| Compound | Space group | Case | measured | Functional | Remark | Result |
|---|---|---|---|---|---|---|
| SnPb3Se4 | Cm | - | - | r2SCAN+rVV10 | doubtful: it includes the strain energy of another functional's geometry | formation energy referenced to the Pnma phases of SnSe and PbSe 14.87 meV atom⁻¹ |
| AlPdZr2(110) slab | P4/mmm, no. 123 | 10.6 Å thick | - | LDA | - | electronic density of states near the Fermi level (within about 0.2 eV) 0.840 states/eV per atom |
| ZnCr4V5(101) slab | P4/mmm, no. 123 | 8.6 Å thick | - | HSE12s | - | E_vac − EF 3.69 eV |
| AlZnLa(001) slab | C2/m, no. 12 | 10.9 Å thick | - | r2SCAN+SOC | - | electronic density of states near the Fermi level (within about 0.2 eV) 0.536 states/eV per atom |
| ZnCo4Si3 | R3, no. 146 | - | - | r2SCAN | - | electronic density of states near the Fermi level (within about 0.4 eV) 0.369 states/eV per atom; near-EF spin polarization -25.40 %; largest single-site spin moment (m_max) 0.680 μ_B |
| Sn2TaBa3O9 | P2/m, no. 10 | neutral barium monovacancy (V_Ba) (site 1 of 2), relative to the pure elements, supercell of 30 atoms | - | r2SCAN | - | E_f 3.47 eV |
| chalcopyrite InCuS2 | I-42d, no. 122 | tungsten-on-indium substitution (W_In), sublattice concentration 1/10 | - | HISS | - | calculated E_gap (HOMO-LUMO) 0.944 eV; cell spin magnetic moment 1 μ_B; largest single-site spin moment (m_max) 0.629 μ_B |
| Cr3Si-type RhNb3 | - | scandium-on-niobium substitution (Sc_Nb), sublattice concentration 1/24 | - | r2SCAN+SOC | - | electronic density of states near the Fermi level (within about 0.4 eV) 0.766 states/eV per atom |
| MoPt7N16 | P-1 | far pair | - | PBEsol | doubtful | pairwise interaction energy ΔE_int (positive = repulsive) -0.024 eV |
| CaAuMgZnGa | C2 | - | - | HSE06 | - | compression modulus 54 GPa |
| GaSc3 | - | (10-10)-oriented slab, around 11 angstroms thick, outermost scandium swapped out for iron | - | HSE06 | - | net spin moment 0.87 μB/atom |
| C40 VSi2(11-20) slab | P6_222, no. 180 | 9.8 Å thick | bulk VSi2 (P6222): band gap = 0 eV (a metal, no gap) | rev-vdW-DF2 | - | calculated energy band gap 0.00 eV |
| WVN2 | P3m1, no. 156 | nickel-on-vanadium substitution (Ni_V) (site 3 of 3), sublattice concentration 1/12 | - | PBEsol+DMFT | - | maximum long-time d-shell magnetic moment in the paramagnetic phase 0.393 μ_B; instantaneous d-shell moment (maximum over sites) 1.765 μ_B |
| HfSnS4 | P21/m | - | - | HSE12 | - | calculated Eg (direct) 2.711 eV |
| TaSi(001) slab | P2_13, no. 198 | 10.0 Å thick | - | HSE06 | - | calculated energy band gap 0.00 eV |
| AlAu5 | - | (10-10)-oriented slab, approximately 13 Å in thickness, {11-20}-oriented in the parent hexagonal frame, mercury in place of the outermost gold | - | HISS | - | calculated energy band gap 0.00 eV |